Calculated properties

MnGa4 (R-3m), Ta substituting for Mn, 1 in 6 / SevenNet-0 (machine-learned potential) / substitution energy E$_{sub}$ 1.11 eV